Calculated properties

crystal; space group; system; method; result
FeRh; P4/nmm; (101) surface; r2SCAN; work function 4.40 eV
perovskite lanthanum yttriate; -; neutral V(O) center; HSE06; change of the net moment by a vacancy 0.00 μB
In8Ga6AlMoF32; P-1; -; r2SCAN; "density 4.65 g/cm³; energy above competing phases 41 meV/atom; cohesive energy 4.13 eV/atom"
CeO₄₀Sn₄TcTi₁₄; P1; -; HSE06; computed band gap 2.75 eV